TASK run on near-interfacial arsenic vacancy in the HfO₂/GaAs(110) system, interface 1 (HfO₂ on the upper (110) face of GaAs), 3.1 Å into GaAs, bonded to 4 Ga (remark: one site in one model; a metastable level in HSE06; the defect moves or rebonds away from this site; not converged with the cell's size; the same calculation in HSE06 missed its lab check) finished: -2/-3 trap level above the GaAs valence band edge = 0.44 eV
TASK run on a regular As-As bond with added H near the interface of Al2O3 on As-terminated GaAs(001), 1.0 Å into the GaAs from interface 1, the upper As-terminated (001) face of GaAs against Al2O3 (remark: one site in one model; one charge is only metastable; the same calculation in HSE06 missed its lab check) finished: 0/-1 trap level above the GaAs valence band edge = -0.03 eV